Computed values

With r²SCAN, we obtain for S substituting for Te (site 1 of 2) in Be4SeTe3 (P-4m2) (1 in 24) a cell length a of 3.902 angstrom, a lattice parameter c of 11.01 angstrom, an average bond length at the dopant site (4 nearest neighbors) of 2.178 angstrom and a volumetric strain based on volume per atom of -1.314 %.
With r²SCAN, we obtain for the (100) facet of WVO4 (tungsten vanadium oxide) (Pmn21) (5.6-Å-thick slab) an ionization energy of 4.43 eV.